Relaxed structures from a DFT study of Mg on Sn's site in Zn2SnO4 (P4122)

They can include metastable forms and reference structures, such as a clean host or a free molecule. Learned potentials proposed many of the starting structures, and made any amorphous part.

A periodic cell (MgO64Sn15Zn32, charge -2), relaxed in r2SCAN with forces of up to 0.16 eV/Å left:
112
Lattice="6.133 6.133 -8.6148 6.133 -6.133 -8.6148 -6.133 6.133 -8.6148" pbc="T T T"
Zn 4.758 6.138 -23.699
O 6.067 4.561 -23.633
O 4.553 3.208 -21.627
O 4.56 6.074 -21.593
O 7.711 3.205 -21.455
Zn 6.133 4.764 -21.539
O 2.942 4.577 -19.473
O 6.205 1.568 -19.375
Sn 7.566 3.066 -19.385
O 6.2 4.576 -19.445
O 2.915 1.572 -19.319
O 9.065 1.582 -19.306
O 2.929 7.7 -19.301
Zn 4.578 4.524 -18.278
O 1.564 0.047 -17.286
O 7.695 0.08 -17.298
Zn 6.024 1.378 -17.273
O 1.54 2.936 -17.302
O 7.724 2.943 -17.327
O 1.564 6.194 -17.279
O 1.572 9.043 -17.317
O 4.568 0.047 -17.18
O 10.702 0.08 -17.168
Zn 0.108 1.379 -17.19
Mg 3.067 1.42 -17.234
Sn 9.199 1.446 -17.233
O 4.591 2.937 -17.162
O 4.568 6.193 -17.184
Sn 3.067 7.563 -17.23
Zn 1.552 4.524 -16.188
Zn 7.665 4.562 -16.147
Zn 4.664 0.028 -15.168
O 9.334 1.583 -15.161
O 3.204 7.7 -15.161
O -0.072 1.568 -15.09
O 3.214 1.571 -15.147
O 6.078 1.566 -15.13
Sn 4.652 3.035 -15.134
Sn -1.433 3.068 -15.078
Zn -1.386 6.134 -15.074
Zn 4.751 6.113 -15.08
O -0.068 7.7 -15.129
Sn -1.443 9.203 -15.075
O 6.061 -1.563 -15.018
O 9.324 -1.576 -15
O -0.069 4.577 -15.018
O 3.189 4.578 -14.996
O 6.057 4.554 -15.015
Zn 1.615 1.559 -14.047
Zn 7.668 1.564 -14.015
Zn 1.559 7.691 -14.002
O 4.548 -2.934 -13.014
O 4.567 -0.071 -12.98
O -1.579 3.205 -13.008
O 4.559 3.218 -13.02
O -1.571 6.074 -12.979
O 4.559 6.082 -12.975
Sn 3.069 -1.435 -12.933
Zn 6.137 -1.375 -12.926
Sn 9.194 -1.437 -12.922
O 1.571 -0.059 -12.87
O 7.707 -0.05 -12.875
Sn 3.074 4.694 -12.935
Zn 0 4.764 -12.923
Zn 6.129 4.755 -12.922
O 1.573 6.073 -12.871
O 7.707 -2.914 -12.83
O 1.58 3.209 -12.836
O 7.717 3.199 -12.836
Zn 4.588 1.565 -11.89
Zn -1.558 1.557 -11.846
Zn -1.616 7.691 -11.801
O 2.935 -1.575 -10.858
O -3.183 4.52 -10.862
O 2.94 4.556 -10.853
O 6.207 -1.578 -10.835
Zn 1.385 0.001 -10.776
Zn 7.513 -0.02 -10.769
Sn 1.441 3.066 -10.775
Sn 7.57 3.066 -10.769
O 0.065 4.56 -10.831
O 6.203 4.568 -10.831
Zn 1.373 6.138 -10.767
O 6.187 -4.569 -10.721
Sn 7.609 -3.099 -10.715
O 0.067 1.565 -10.718
O 2.94 1.579 -10.689
O 6.193 1.56 -10.724
Zn 4.599 -1.571 -9.703
Zn -1.556 4.624 -9.654
Zn 4.6 4.605 -9.687
O 1.57 0.062 -8.667
O 1.577 2.933 -8.705
O 4.561 0.062 -8.568
Zn -0.004 1.373 -8.615
Sn 3.066 1.443 -8.617
Zn 6.136 1.374 -8.617
O 4.541 -3.19 -8.522
O -1.572 2.911 -8.533
O 4.555 2.932 -8.531
Zn -4.579 4.624 -7.583
Zn 1.529 4.606 -7.549
O -0.062 1.562 -6.51
O 3.193 1.58 -6.546
Sn -1.439 3.067 -6.466
O 3.197 -1.575 -6.379
O -2.951 4.522 -6.375
Zn 1.545 1.566 -5.347
Sn 3.063 -1.436 -4.305
O 1.564 -0.071 -4.256
Zn -1.534 1.564 -3.222
Zn 1.463 0.027 -2.069

A periodic cell (MgO64Sn15Zn32), relaxed in r2SCAN with forces of up to 0.18 eV/Å left:
112
Lattice="6.133 6.133 -8.6148 6.133 -6.133 -8.6148 -6.133 6.133 -8.6148" pbc="T T T"
Zn 4.78 6.14 -23.72
O 4.566 3.218 -21.638
O 4.579 6.08 -21.627
Zn 6.141 4.763 -21.542
O 7.709 3.192 -21.443
Zn 4.569 7.675 -20.467
O 2.946 4.579 -19.49
Sn 7.566 3.068 -19.39
O 6.201 4.573 -19.446
O 2.924 1.603 -19.3
O 6.168 1.57 -19.276
O 9.063 1.578 -19.292
O 2.926 7.692 -19.306
Zn 4.588 4.549 -18.299
O 7.636 0.115 -17.265
O 1.506 2.945 -17.326
O 7.736 2.962 -17.317
O 1.557 6.172 -17.292
O 1.581 9.016 -17.327
O 10.76 0.115 -17.198
Sn 9.198 1.437 -17.231
Zn 6.162 1.6 -17.189
Mg 3.066 1.698 -17.231
O 4.573 6.171 -17.171
Zn 0.005 7.505 -17.232
Sn 3.066 7.525 -17.23
O 4.626 2.946 -17.135
Zn 1.54 4.549 -16.164
Zn 1.604 10.577 -16.09
O 6.017 1.52 -15.164
O -0.038 1.57 -15.185
O 3.205 1.603 -15.161
O 9.334 1.578 -15.17
O 3.204 7.692 -15.155
O 5.984 -1.5 -15.089
Zn 4.558 0.039 -15.089
Sn -1.435 3.069 -15.071
Sn 4.649 3.062 -15.074
Zn -1.372 6.148 -15.071
Zn 4.756 6.119 -15.067
O -0.053 7.712 -15.131
Sn -1.434 9.208 -15.085
O -0.04 10.706 -15.057
O 9.336 -1.561 -15.024
O -0.072 4.573 -15.015
O 3.182 4.579 -14.976
O 6.061 4.551 -15.003
O 3.19 -1.641 -14.919
Zn 1.601 1.563 -14.028
Zn 7.65 1.553 -14.034
Zn 1.562 7.676 -13.994
O 4.583 -2.94 -12.981
Zn 6.134 -1.356 -12.954
O 4.554 -0.061 -12.958
O -1.579 3.19 -13.018
O 4.557 3.231 -12.982
O -1.578 6.069 -12.973
O 4.563 6.081 -12.953
O 7.706 -2.902 -12.863
Sn 3.078 -1.453 -12.877
Sn 9.207 -1.423 -12.945
O 1.576 -0.063 -12.873
O 7.702 -0.053 -12.894
O 7.682 3.191 -12.865
Sn 3.058 4.71 -12.907
Zn -0.01 4.762 -12.919
Zn 6.129 4.777 -12.894
O 1.565 3.219 -12.823
O 1.552 6.079 -12.836
Zn 4.559 1.567 -11.852
Zn -1.605 7.695 -11.819
O -3.193 4.492 -10.928
Sn 7.612 -3.073 -10.77
O 2.929 -1.577 -10.828
O 6.201 -1.582 -10.845
Zn 1.369 0.014 -10.775
Zn 7.504 -0.013 -10.78
Sn 1.43 3.075 -10.762
Sn 7.564 3.052 -10.79
O 0.038 4.573 -10.79
O 2.926 4.572 -10.826
O 6.277 4.633 -10.759
Zn -4.561 6.171 -10.758
O 6.246 -4.615 -10.682
O 0.051 1.578 -10.715
O 2.918 1.586 -10.681
O 6.183 1.564 -10.725
Zn 1.35 6.141 -10.744
Zn -1.605 4.445 -9.757
Zn 4.597 -1.529 -9.698
Zn 4.612 4.599 -9.693
Zn 6.102 -4.533 -8.657
O 1.565 0.078 -8.671
O 1.571 2.943 -8.695
O 4.565 0.078 -8.561
Zn -0.009 1.372 -8.613
Sn 3.065 1.453 -8.615
O -3.833 5.923 -8.636
O -2.302 5.922 -8.595
O 4.527 -3.171 -8.529
O -1.583 2.884 -8.52
O 4.559 2.943 -8.537
Zn 1.532 -1.528 -7.534
Zn 1.516 4.599 -7.54
O -0.055 1.564 -6.507
O 3.212 1.585 -6.55
O 3.2 -1.577 -6.405
Sn -1.436 3.052 -6.442
Zn 1.569 1.567 -5.381
Sn 3.053 -1.453 -4.357
O 1.576 -0.062 -4.274
Zn -1.519 1.554 -3.198

A periodic cell (MgO64Sn15Zn32, charge +2), relaxed in r2SCAN with forces of up to 0.12 eV/Å left:
112
Lattice="6.133 6.133 -8.6148 6.133 -6.133 -8.6148 -6.133 6.133 -8.6148" pbc="T T T"
Zn 4.767 6.142 -23.715
O 4.565 3.222 -21.632
O 4.583 6.082 -21.633
Zn 6.143 4.755 -21.54
O 7.71 3.192 -21.44
Zn 4.574 7.675 -20.468
O 2.952 4.566 -19.483
O 6.204 4.58 -19.456
Sn 7.57 3.071 -19.385
O 2.909 1.573 -19.302
O 6.165 1.567 -19.265
O 9.063 1.579 -19.293
O 2.929 7.684 -19.304
Zn 4.6 4.555 -18.302
O 7.631 0.124 -17.273
O 1.503 2.935 -17.322
O 7.731 2.97 -17.314
O 1.548 6.165 -17.302
O 1.578 9.003 -17.325
O 10.766 0.125 -17.188
Sn 9.198 1.451 -17.231
Zn 6.169 1.604 -17.189
Mg 3.065 1.698 -17.232
O 4.582 6.164 -17.159
Zn 0.002 7.517 -17.23
Sn 3.066 7.512 -17.229
O 4.628 2.934 -17.14
Zn 1.53 4.555 -16.16
Zn 1.596 10.527 -16.066
O 6.017 1.52 -15.175
O -0.035 1.568 -15.196
O 3.22 1.575 -15.161
O 9.333 1.579 -15.17
O 3.201 7.684 -15.157
O 5.974 -1.488 -15.083
Zn 4.568 0.038 -15.07
Sn -1.44 3.071 -15.077
Sn 4.653 3.07 -15.076
Zn 4.753 6.123 -15.065
Zn -1.389 6.155 -15.071
O -0.055 7.712 -15.137
Sn -1.44 9.211 -15.085
O 9.334 -1.548 -15.021
O -0.074 4.58 -15.005
O 3.178 4.566 -14.978
O 6.065 4.558 -15
O -0.042 10.708 -15.045
O 3.193 -1.636 -14.925
Zn 1.59 1.56 -14.03
Zn 7.655 1.552 -14.031
Zn 1.558 7.676 -13.992
O 4.589 -2.938 -12.984
O 4.566 -0.062 -12.967
O -1.58 3.191 -13.021
O 4.568 3.233 -12.983
O -1.582 6.071 -12.971
O 4.568 6.082 -12.965
O 7.696 -2.901 -12.864
Sn 3.08 -1.458 -12.879
Zn 6.138 -1.376 -12.946
Sn 9.205 -1.417 -12.94
O 1.578 -0.062 -12.877
O 7.695 -0.051 -12.883
O 7.675 3.194 -12.863
Sn 3.057 4.715 -12.906
Zn -0.013 4.755 -12.921
Zn 6.125 4.756 -12.902
O 1.565 3.221 -12.83
O 1.546 6.082 -12.829
Zn 4.567 1.565 -11.842
Zn -1.594 7.693 -11.818
O -3.197 4.499 -10.922
Sn 7.61 -3.063 -10.771
O 2.928 -1.566 -10.831
O 6.197 -1.576 -10.847
Zn 1.387 0.022 -10.776
Zn 7.509 -0.01 -10.782
Sn 7.571 3.047 -10.788
Sn 1.44 3.079 -10.762
O 0.039 4.574 -10.801
O 2.93 4.585 -10.826
O 6.288 4.646 -10.764
Zn -4.574 6.173 -10.78
O 6.245 -4.612 -10.673
O 0.054 1.579 -10.71
O 2.923 1.589 -10.685
O 6.184 1.567 -10.716
Zn 1.363 6.142 -10.748
Zn -1.599 4.395 -9.781
Zn 4.59 -1.514 -9.695
Zn 4.615 4.608 -9.691
Zn 6.095 -4.527 -8.658
O 1.562 0.091 -8.673
O 1.567 2.953 -8.695
O 4.567 0.091 -8.558
Zn -0.006 1.383 -8.616
Sn 3.065 1.47 -8.618
O -3.808 5.899 -8.623
O -2.326 5.899 -8.604
O 4.532 -3.163 -8.533
O -1.58 2.87 -8.523
O 4.563 2.953 -8.537
Zn 1.539 -1.515 -7.538
Zn 1.514 4.607 -7.541
O -0.054 1.566 -6.517
O 3.207 1.59 -6.548
O 3.202 -1.566 -6.402
Sn -1.442 3.046 -6.444
Zn 1.564 1.564 -5.391
Sn 3.05 -1.459 -4.354
O 1.564 -0.063 -4.267
Zn -1.526 1.552 -3.202

A periodic cell (MgO64Sn15Zn32, charge -1, atomic moments summing to 0.9 μB), relaxed in r2SCAN with forces of up to 0.20 eV/Å left:
112
Lattice="6.133 6.133 -8.6148 6.133 -6.133 -8.6148 -6.133 6.133 -8.6148" pbc="T T T"
Zn 4.757 6.134 -23.695
O 4.554 3.208 -21.631
O 4.561 6.071 -21.597
O 7.71 3.202 -21.462
Zn 6.133 4.764 -21.54
Zn 4.575 7.685 -20.46
O 2.946 4.565 -19.47
O 6.195 1.559 -19.358
Sn 7.569 3.061 -19.399
O 6.202 4.567 -19.446
O 2.909 1.558 -19.313
O 9.064 1.575 -19.302
O 2.928 7.702 -19.303
Zn 4.585 4.53 -18.284
O 1.569 0.064 -17.285
O 7.68 0.079 -17.291
Zn 6.055 1.409 -17.261
O 1.534 2.924 -17.311
O 7.708 2.922 -17.325
O 1.566 6.189 -17.284
O 1.576 9.054 -17.319
O 4.571 0.066 -17.188
O 10.726 0.077 -17.185
Zn 0.085 1.406 -17.211
Sn 9.203 1.438 -17.237
Mg 3.07 1.47 -17.236
O 4.601 2.925 -17.161
O 4.57 6.189 -17.184
Zn 0.005 7.503 -17.233
Sn 3.068 7.561 -17.235
Zn 1.549 4.529 -16.186
Zn 7.666 4.566 -16.148
O 3.224 1.559 -15.158
O 9.34 1.575 -15.171
O 3.207 7.704 -15.168
Zn 4.663 0.028 -15.139
O -0.06 1.559 -15.117
O 6.08 1.561 -15.142
Sn 4.658 3.033 -15.121
Sn -1.432 3.064 -15.075
Zn -1.382 6.13 -15.078
Zn 4.752 6.117 -15.083
O -0.063 7.697 -15.134
Sn -1.442 9.195 -15.079
O 6.05 -1.55 -15.029
O 9.33 -1.575 -15.003
O -0.066 4.568 -15.021
O 3.192 4.562 -14.999
O 6.056 4.551 -15.017
O -0.066 10.696 -15.024
Zn 1.617 1.558 -14.043
Zn 7.673 1.561 -14.015
Zn 1.561 7.689 -14.008
O 4.547 -2.932 -13.019
O 4.568 -0.072 -12.985
O -1.575 3.199 -13.01
O 4.561 3.217 -13.018
O -1.57 6.075 -12.98
O 4.562 6.079 -12.981
Sn 3.066 -1.438 -12.93
Zn 6.139 -1.382 -12.929
Sn 9.192 -1.441 -12.92
O 1.571 -0.059 -12.875
O 7.706 -0.053 -12.876
Sn 3.071 4.697 -12.932
Zn 0 4.765 -12.925
Zn 6.13 4.753 -12.923
O 1.571 6.073 -12.874
O 7.704 -2.921 -12.843
O 1.581 3.206 -12.839
O 7.72 3.201 -12.84
Zn 4.588 1.56 -11.882
Zn -1.619 7.694 -11.812
O 2.935 -1.585 -10.856
O -3.182 4.533 -10.855
O 2.936 4.556 -10.853
O 6.207 -1.582 -10.838
Zn 1.386 -0.003 -10.778
Zn 7.515 -0.02 -10.772
Sn 1.443 3.061 -10.774
Sn 7.572 3.062 -10.773
O 0.067 4.562 -10.83
O 6.222 4.582 -10.826
Zn 1.377 6.133 -10.778
O 6.192 -4.572 -10.719
Sn 7.609 -3.092 -10.74
O 0.066 1.562 -10.72
O 2.94 1.573 -10.694
O 6.195 1.561 -10.723
Zn 4.599 -1.566 -9.707
Zn -1.542 4.611 -9.669
Zn 4.603 4.581 -9.702
O 1.569 0.055 -8.672
O 1.579 2.928 -8.706
O 4.564 0.057 -8.569
Zn -0.002 1.371 -8.619
Sn 3.066 1.436 -8.622
O 4.559 -3.21 -8.532
O -1.574 2.921 -8.538
O 4.558 2.927 -8.535
Zn -4.591 4.612 -7.572
Zn 1.531 4.585 -7.544
O 3.199 1.573 -6.552
O -0.06 1.563 -6.518
Sn -1.435 3.065 -6.47
O 3.199 -1.586 -6.386
O -2.947 4.535 -6.387
Zn 1.551 1.559 -5.368
Sn 3.069 -1.439 -4.312
O 1.569 -0.07 -4.257
Zn -1.535 1.561 -3.23
Zn 1.473 0.026 -2.102

A periodic cell (MgO64Sn15Zn32, charge +1, atomic moments summing to 0.9 μB), relaxed in r2SCAN with forces of up to 0.39 eV/Å left:
112
Lattice="6.133 6.133 -8.6148 6.133 -6.133 -8.6148 -6.133 6.133 -8.6148" pbc="T T T"
Zn 4.774 6.143 -23.718
O 4.561 3.221 -21.634
O 4.579 6.078 -21.63
Zn 6.142 4.762 -21.54
O 7.709 3.193 -21.445
Zn 4.574 7.671 -20.469
O 2.948 4.566 -19.484
O 6.201 4.574 -19.453
Sn 7.565 3.067 -19.388
O 2.907 1.571 -19.298
O 6.162 1.57 -19.275
O 9.061 1.577 -19.292
O 2.929 7.693 -19.305
Zn 4.595 4.555 -18.299
O 7.634 0.118 -17.268
O 1.503 2.941 -17.325
O 7.736 2.965 -17.317
O 1.554 6.169 -17.298
O 1.583 9.011 -17.331
O 10.763 0.119 -17.194
Sn 9.198 1.44 -17.231
Zn 6.172 1.605 -17.188
Mg 3.065 1.714 -17.231
O 4.575 6.168 -17.163
Sn 3.065 7.515 -17.23
O 4.627 2.941 -17.137
Zn 1.534 4.555 -16.163
Zn 1.596 10.518 -16.064
O 6.018 1.525 -15.163
O -0.033 1.57 -15.187
O 3.221 1.572 -15.165
O 9.335 1.577 -15.17
O 3.201 7.693 -15.156
O 5.974 -1.484 -15.089
Zn 4.579 0.048 -15.051
Sn -1.436 3.067 -15.074
Sn 4.657 3.071 -15.081
Zn 4.758 6.125 -15.066
Zn -1.376 6.151 -15.073
O -0.054 7.715 -15.13
Sn -1.439 9.208 -15.086
O -0.043 10.706 -15.051
O 9.334 -1.557 -15.02
O -0.071 4.574 -15.009
O 3.181 4.566 -14.978
O 6.068 4.557 -15.005
O 3.194 -1.626 -14.928
Zn 1.594 1.561 -14.025
Zn 7.657 1.554 -14.03
Zn 1.558 7.673 -13.991
O 4.583 -2.934 -12.985
O 4.561 -0.059 -12.961
O -1.579 3.192 -13.016
O 4.567 3.232 -12.988
O -1.582 6.07 -12.97
O 4.567 6.082 -12.959
O 7.697 -2.902 -12.859
Sn 3.077 -1.453 -12.877
Zn 6.137 -1.368 -12.939
Sn 9.201 -1.418 -12.94
O 1.579 -0.062 -12.877
O 7.696 -0.052 -12.888
O 7.68 3.198 -12.862
Sn 3.063 4.715 -12.907
Zn -0.011 4.761 -12.92
Zn 6.127 4.765 -12.909
O 1.57 3.221 -12.827
O 1.552 6.078 -12.833
Zn 4.564 1.572 -11.844
Zn -1.598 7.694 -11.823
O -3.197 4.507 -10.919
Sn 7.604 -3.063 -10.766
O 2.926 -1.574 -10.831
O 6.194 -1.577 -10.843
Zn 1.373 0.017 -10.774
Zn 7.503 -0.008 -10.781
Sn 1.436 3.075 -10.761
Sn 7.568 3.05 -10.79
O 0.039 4.572 -10.795
O 2.929 4.576 -10.829
O 6.289 4.649 -10.759
O 6.244 -4.608 -10.684
O 0.052 1.582 -10.715
O 2.922 1.588 -10.685
O 6.184 1.573 -10.723
Zn 1.356 6.143 -10.745
Zn -1.599 4.385 -9.782
Zn 4.585 -1.523 -9.694
Zn 4.611 4.603 -9.69
Zn 6.093 -4.528 -8.659
O 1.567 0.081 -8.674
O 1.57 2.947 -8.694
O 4.562 0.081 -8.558
Zn -0.004 1.37 -8.615
Zn 6.134 1.37 -8.616
Sn 3.065 1.456 -8.616
O -3.806 5.908 -8.621
O -2.329 5.908 -8.61
O 4.528 -3.168 -8.531
O -1.585 2.878 -8.516
O 4.561 2.947 -8.538
Zn 1.544 -1.522 -7.54
Zn 1.518 4.604 -7.543
O -0.055 1.573 -6.509
O 3.208 1.588 -6.547
O 3.203 -1.575 -6.402
Sn -1.438 3.051 -6.441
Zn 1.565 1.571 -5.388
Sn 3.053 -1.455 -4.356
O 1.569 -0.061 -4.272
Zn -1.528 1.555 -3.203
Zn 1.55 0.048 -2.18

A periodic cell (MgO160Sn39Zn80, charge -2), relaxed in r2SCAN:
280
Lattice="6.133 12.266 -8.6148 6.133 12.266 8.6148 12.266 -6.133 -8.6148" pbc="T T T"
Zn 17.039 6.133 -15.083
O 18.33 7.697 -15.081
O 16.813 3.196 -13.002
O 16.827 6.068 -12.968
O 16.815 9.342 -12.999
Sn 15.332 4.695 -12.924
O 13.829 6.068 -12.873
Zn 18.405 10.887 -12.925
O 13.846 9.329 -12.843
O 19.969 9.341 -12.834
Zn 16.847 7.695 -11.855
O 15.186 4.555 -10.852
O 15.191 10.681 -10.854
Zn 13.646 -0.024 -10.757
Sn 13.697 3.058 -10.772
O 12.324 4.561 -10.824
Zn 13.641 6.128 -10.77
Sn 13.693 9.194 -10.772
Sn 19.832 9.199 -10.773
O 12.32 10.684 -10.838
O 18.457 10.702 -10.815
Zn 19.78 12.265 -10.77
Sn 13.747 -3.101 -10.711
O 12.325 1.56 -10.716
O 15.196 1.585 -10.684
O 12.325 7.687 -10.721
O 15.194 7.709 -10.687
O 18.454 7.701 -10.708
O 18.463 13.836 -10.716
O 21.332 13.848 -10.685
Zn 10.703 4.575 -9.699
Zn 16.835 4.579 -9.696
Zn 16.832 10.716 -9.696
Zn 10.704 10.76 -9.661
O 13.83 0.069 -8.657
O 13.844 2.93 -8.701
O 13.828 6.195 -8.669
O 7.707 9.037 -8.699
O 13.841 9.063 -8.7
O 7.701 12.306 -8.672
O 13.818 12.329 -8.681
O 19.966 12.331 -8.666
Zn 12.146 13.631 -8.658
O 19.977 15.195 -8.698
Zn 12.389 -4.755 -8.567
O 10.703 0.056 -8.561
Zn 12.271 1.369 -8.613
Sn 15.336 1.429 -8.614
O 10.7 6.182 -8.563
O 16.828 6.195 -8.561
Zn 12.259 7.517 -8.615
Zn 18.399 7.512 -8.611
Sn 9.2 7.56 -8.619
Sn 15.328 7.571 -8.617
O 10.693 12.302 -8.559
O 16.824 12.329 -8.561
Zn 18.391 13.643 -8.619
Sn 15.309 13.698 -8.611
Sn 21.47 13.704 -8.616
O 10.688 2.925 -8.533
O 10.693 9.04 -8.533
O 16.819 9.064 -8.532
O 16.82 15.19 -8.534
Zn 13.824 -1.608 -7.567
Zn 7.697 10.756 -7.581
Zn 7.685 4.567 -7.545
Zn 13.822 4.573 -7.544
Zn 13.789 10.73 -7.537
Zn 19.956 10.708 -7.537
Zn 19.958 16.842 -7.542
Zn 10.782 12.285 -6.552
O 9.337 -4.555 -6.544
Sn 10.84 -3.067 -6.459
Zn 10.891 -0.004 -6.46
O 9.337 1.576 -6.547
O 12.206 1.568 -6.511
O 15.471 1.587 -6.544
Sn 10.832 3.065 -6.463
Zn 10.888 6.133 -6.461
Zn 17.027 6.137 -6.458
O 6.072 7.689 -6.513
O 9.344 7.688 -6.545
O 12.206 7.695 -6.511
O 15.47 7.71 -6.548
O 18.343 7.706 -6.511
Sn 4.707 9.198 -6.459
Sn 10.828 9.2 -6.463
Sn 16.962 9.203 -6.461
Zn 17.018 12.265 -6.459
O 9.351 13.83 -6.526
O 12.204 13.82 -6.51
O 15.471 13.839 -6.541
O 18.34 13.833 -6.517
O 21.605 13.845 -6.547
Sn 10.785 15.294 -6.515
Sn 16.96 15.329 -6.466
Zn 17.016 18.393 -6.462
O 9.334 -1.578 -6.376
O 12.202 -1.557 -6.396
O 9.336 4.548 -6.381
O 12.206 4.565 -6.409
O 15.467 4.555 -6.379
O 9.313 10.644 -6.364
O 6.077 10.689 -6.394
O 12.193 10.698 -6.393
O 15.46 10.687 -6.379
O 18.336 10.701 -6.411
O 12.188 16.815 -6.4
O 15.465 16.816 -6.381
O 18.337 16.829 -6.412
O 21.6 16.814 -6.376
Zn 13.83 1.548 -5.389
Zn 7.687 1.553 -5.384
Zn 7.697 7.689 -5.393
Zn 13.826 7.692 -5.388
Zn 7.753 13.814 -5.431
Zn 13.79 13.812 -5.402
Zn 19.96 13.814 -5.389
Zn 19.964 19.951 -5.395
O 10.699 -0.06 -4.355
O 4.56 3.205 -4.391
O 10.691 3.205 -4.393
O 16.819 3.206 -4.392
O 4.565 6.073 -4.368
O 10.701 6.067 -4.359
O 16.825 6.078 -4.369
O 10.685 9.326 -4.387
O 16.814 9.331 -4.396
O 16.841 12.198 -4.361
O 10.691 15.48 -4.396
O 16.824 15.469 -4.394
O 10.698 18.34 -4.355
O 16.827 18.332 -4.362
Zn 6.125 -1.373 -4.305
Sn 9.197 -1.434 -4.308
O 7.699 -0.064 -4.259
Sn 9.196 4.699 -4.309
Sn 15.334 4.701 -4.308
Zn 6.126 4.751 -4.303
Zn 12.267 4.755 -4.306
O 7.698 6.072 -4.258
O 13.831 6.072 -4.256
Sn 9.199 10.829 -4.308
Sn 15.336 10.829 -4.305
Zn 6.137 10.891 -4.312
Zn 12.259 10.91 -4.329
Zn 18.414 10.862 -4.29
O 10.696 12.194 -4.347
O 19.969 12.21 -4.257
Sn 9.201 16.957 -4.318
Zn 12.25 16.986 -4.326
Sn 15.325 16.957 -4.311
Zn 18.396 17.019 -4.31
O 13.822 18.324 -4.259
O 13.835 -0.056 -4.244
O 7.718 3.203 -4.231
O 13.845 3.204 -4.224
O 7.708 9.326 -4.217
O 13.846 9.335 -4.223
O 19.971 9.35 -4.215
O 7.697 12.202 -4.241
O 13.842 12.206 -4.243
O 13.852 15.456 -4.22
O 19.973 15.468 -4.227
Zn 10.706 13.83 -3.26
Zn 4.511 1.547 -3.179
Zn 10.706 1.558 -3.228
Zn 4.573 7.677 -3.227
Zn 10.713 7.693 -3.236
Zn 16.878 7.69 -3.215
Zn 16.846 13.818 -3.238
Zn 10.716 19.957 -3.239
Zn 16.837 19.959 -3.234
Sn 7.558 3.058 -2.156
Sn 13.707 3.069 -2.154
O 2.94 4.583 -2.231
O 6.197 4.569 -2.215
O 9.063 4.553 -2.243
O 12.331 4.568 -2.205
O 15.204 4.556 -2.236
Zn 7.503 6.124 -2.151
Zn 13.657 6.135 -2.152
Sn 7.563 9.194 -2.153
Sn 13.704 9.197 -2.156
O 6.189 10.696 -2.203
O 9.056 10.679 -2.231
O 12.327 10.694 -2.207
O 15.202 10.682 -2.234
O 18.476 10.685 -2.213
Zn 7.509 12.267 -2.159
Zn 13.64 12.259 -2.156
Sn 13.698 15.324 -2.157
O 9.057 16.825 -2.235
O 12.326 16.824 -2.205
O 15.194 16.812 -2.239
Zn 13.635 18.394 -2.162
Sn 13.704 21.463 -2.154
Zn 7.492 -0.009 -2.146
O 2.912 1.565 -2.086
O 6.202 1.557 -2.144
O 9.066 1.578 -2.072
O 6.191 7.695 -2.097
O 9.062 7.704 -2.071
O 12.329 7.694 -2.1
O 15.197 7.706 -2.075
O 18.459 7.694 -2.102
O 9.061 13.846 -2.067
O 12.321 13.828 -2.1
O 15.199 13.84 -2.07
O 12.325 19.96 -2.101
O 15.191 19.952 -2.076
Zn 10.702 4.57 -1.083
Zn 16.877 4.599 -1.072
Zn 10.705 10.71 -1.086
Zn 16.876 10.691 -1.077
Zn 10.703 16.843 -1.085
Zn 4.578 4.519 -1.036
O 1.541 2.934 -0.067
O 7.725 2.937 -0.095
O 13.846 6.193 -0.054
O 7.712 9.054 -0.082
O 13.844 9.052 -0.086
O 7.697 12.324 -0.055
O 13.831 12.321 -0.055
O 7.709 15.195 -0.085
O 13.846 15.185 -0.086
O 13.834 18.446 -0.057
Mg 3.066 1.414 0
O 4.572 6.199 0.048
O 7.702 6.186 -0.05
O 10.706 6.188 0.05
Zn 6.134 7.502 0.003
Zn 12.278 7.503 0.001
Sn 9.202 7.557 -0.003
Sn 15.359 7.567 -0.005
Zn 12.264 13.64 -0.001
Sn 9.197 13.699 0.001
Sn 15.336 13.691 -0.003
Zn 12.273 19.776 0.001
O 4.593 2.927 0.071
O 16.85 6.2 0.067
O 4.553 9.068 0.085
O 10.688 9.056 0.079
O 16.809 9.073 0.096
O 10.696 12.323 0.055
O 10.685 15.195 0.087
O 10.701 18.459 0.051
O 10.69 21.331 0.085
Zn 7.657 4.555 1.078
Zn 7.686 10.704 1.075
Zn 13.825 10.697 1.07
Zn 4.748 6.108 2.147
O 6.069 7.693 2.1
O 9.34 7.701 2.067
O 12.205 7.691 2.098
Sn 10.834 9.196 2.149
O 9.332 13.843 2.07
O 12.206 13.83 2.093
O 3.194 4.58 2.237
Sn 4.703 9.199 2.156
O 6.072 10.701 2.209
O 9.336 10.677 2.229
O 12.208 10.695 2.2
Zn 10.884 12.264 2.159
Sn 10.827 15.329 2.163
O 9.336 16.822 2.238
O 12.206 16.827 2.204
Zn 10.883 18.392 2.155
Zn 7.689 7.68 3.228
Zn 7.692 13.829 3.271
O 10.689 9.326 4.212
O 10.697 12.2 4.243
Sn 9.195 10.826 4.306
Zn 6.136 10.908 4.334
Sn 9.197 16.956 4.322
O 7.712 9.32 4.384
O 7.699 12.192 4.353
O 9.082 10.643 6.362
O 6.204 10.695 6.395
Zn 7.603 12.287 6.55
